Computed values

The (01-15) surface plane of LiNbO3-type magnesium metastannate was studied in DFT (r2SCAN) (remark: may be polar), where its surface energy equals 1.92 J/m².
Within DFT (r2SCAN), Mg7Ga4 intermetallic [P-6m2, #187] is found to have a bulk modulus of 52 GPa.